compound, space group, system, functional, remark, computed electronic band gap [eV]
W2SSe3, P-3m1, P-3m1 order with 20% unlike pairs, HSE06 hybrid DFT, -, 1.3
Al4Se3S, P3m1, on the lattice of Ga4Se3S, HSE06 hybrid DFT, -, 1.7
YScGaN3, P3m1, -, B3LYP, -, 2.3
K2Te, Fm-3m, +2.25% shear strain between [001] and [110], GW (G0W0@PBE), -, 3.9
lithium hexafluorostannate (Li2SnF6), P-31m, +0.5% uniaxial strain along [11-20], DFT (PBEsol), -, 4.9
PbZn2SeTe2, Cm, -, r2SCAN+rVV10, -, 0.7
Pb2TiSnO6, Pmm2, -, HSEsol, -, 3.3
Sn2GeSi, P3m1, at 1.5 GPa, PBEsol0, "doubtful: the run may have ended in a false, metastable or unconverged electronic or spin state", 0.0
HfZrTi2Ir4Si4, Pm, +4.5% shear strain between [100] and [010], r2SCAN+SOC, -, 0.0
TiSiC2, P63mc, -, AM05, -, 1.0
Rb2TaNbO6, Pmm2, -, PBE0@PBE, -, 4.6
In5NP3As, Cc, Cc order with 47% unlike pairs, HSE06 hybrid DFT, -, 0.0
TaNbP2, P3m1, -, revPBE, -, 0.0
stannous oxide (SnO), -, "freestanding sheet, +4.8% uniaxial strain along a shortest lattice vector", DFT-LDA, -, 2.8
BePbCTe, I212121, -, DFT (PBEsol), -, 0.0
Ba3ZrTi2O9, Pmm2, -0.8% uniaxial strain along [010], DFT (PBE), -, 2.1